According to BEEF-vdW, Ba3Zn2Pb4 (space group C2/m) (remark: doubtful: it includes the strain energy of another functional's geometry) has a formation enthalpy of -0.39 eV/atom.
According to HISS, nickel-site ruthenium in wolframite NiWO4 (1-in-4 replacement) (remark: not the ground state; doubtful) has a computed max. energy gap near EF of 2.147 eV. In experiments on undoped NiWO4 (wolframite, P2/c), the band gap is 2.97 eV.
According to MS1, a neutral vacant oxygen site (site 2 of 3) in BaPtAs2O8 (space group No. 12) (36-site supercell, all Δμ = 0 relative to the elemental phases) (remark: doubtful: it includes the strain energy of another functional's geometry) has a ΔEf of 1.83 eV.
According to PBEsol, InNiSb (space group F-43m) has a K0 of 96 GPa.
At the HSEsol level, CsRbPdSe2 (space group No. 12) shows a polycrystalline P-wave velocity of 2.995 km s⁻¹, a transverse sound velocity vt of the polycrystalline aggregate of 1.556 km s⁻¹ and a Debye characteristic temperature from elastic data of 167.0 K.
According to LDA, the MgHgTe2 (110) surface (space group No. 122) (11.4 Å thick layer) has a conduction band minimum below the vacuum level of 4.20 eV.
According to PBEsol, Be2SnPbSb4 (space group No. 82) has a formation enthalpy of 0.10 eV/atom.
At the r2SCAN level, tellurium-site antimony in Pb4S2SeTe (space group No. 25) (1-in-4 replacement) (remark: doubtful) shows a substitution energy E_sub of 1.23 eV.
At the HSE06 level, neutral oxygen in an interstitial position in WCu4 (space group No. 6) (30-atom simulation cell, Cu-rich chemical potentials) (remark: doubtful: it includes the strain energy of another functional's geometry) shows a ΔEf of -2.24 eV.
At the HSE06 level, a neutral vacant gallium site in InGa2AlSb4 (space group No. 115) (32-atom supercell) (remark: doubtful) shows a net magnetic moment of the simulation cell (spin only) of 0.250 μB and a max. atomic spin moment ms of 0.023 μB.
At the HSE06 level, the Ti3Nb2C4 (001) surface (space group No. 12) (19.6 Å thick layer) shows an electronic DOS in a window of about ±0.2 eV centered on the Fermi energy of 0.343 states/eV per atom.
According to AM05, a neutral Zn vacancy (next to 1 Hf, 1 Ni and 12 Zn) in HfNiZn11 (space group P-1) (26-atom cell) has an electronic DOS in a window of about ±0.4 eV centered on the Fermi energy of 0.362 states/eV per atom.